First-principles data

When a sheet of W2MoReSe7S is calculated with MACE-MPA-0 (machine-learned potential), the mixing enthalpy ΔH_mix with respect to W2MoReS8 and W2MoReSe8 in the same 2D structure is 5.531 meV per atom.